## hexagonal LuCsSe2 in P-6m2, No. 187
r²SCAN+rVV10 results
remark: the crystal is unstable
energy to release solid Se: 3.83 eV per Se atom

## Lu5Sn3 in P63/mcm
r²SCAN results
crystallographic density D_x: 9.78 g/cc
energy above the convex hull of competing phases: -101 meV/atom
cohesive energy: 4.67 eV per atom
N(E_F): 0.50 per eV per atom

## trigonal WGaLuO6 in P312, No. 149
r²SCAN+rVV10 results
crystallographic density D_x: 8.27 g/cc
energy above the convex hull of competing phases: 53 meV/atom
cohesive energy: 6.41 eV per atom

## monoclinic Pt2NaK3As4 in Pc, No. 7
r²SCAN+rVV10 results
V/N: 22 Å³ per atom

## CaCrF6 in R-3
r²SCAN+U results
crystallographic density D_x: 3.00 g/cc
energy above the convex hull of competing phases: -20 meV/atom

## tetragonal GaCo4Mn2Sb in P4/mmm, No. 123
r²SCAN results
V/N: 12 Å³ per atom

## trigonal Fe3KSiO7 in P312, No. 149
r²SCAN results
maximum local magnetic moment: 3.77 μ_B
J_s: 0.00 T
magnetic energy difference ΔE = E_other − E_FM (lowest-energy other order): -329 meV per magnetic atom

## Cs2CaBr4 in Pbam
r²SCAN+rVV10 results
magnetization M: 0.0 Bohr magnetons per atom

## Cs2CaFe(CN)6 in Fm-3m
r²SCAN results
V/N: 20 Å³ per atom

## Ba4Bi4Te4S7 in C2/m
r²SCAN+rVV10 results
E_form: -1.2 eV per atom

## trigonal PdNi2Cl6 in P-3m1, No. 164
r²SCAN results
E_form: -0.9 eV per atom

## Li2Eu2SbAs in P21/m
r²SCAN results
shear modulus: 31 GPa
modulus of elasticity: 74 GPa